Calculated properties

Calculations on the (001) surface of Ca5MgHfO8 (space group Immm) with DFT (r2SCAN) yield a surface energy γ of 0.88 J/m^2.

Calculations on the (10-11) surface of Mg2Al2Si6C7O3 (space group P-3m1) with r2SCAN+rVV10 yield a surface energy γ of 3.16 J/m^2.

With DFT (r2SCAN), we obtain for the (211) facet of BiKO3 (space group Fd-3m, #227) (remark: may be polar) a surface energy γ of 0.72 J/m^2.

Calculations on the (100) facet of Hf5N10Ta2 (space group C2/m, #12) with DFT (r2SCAN) yield a surface energy γ of 1.02 J/m^2.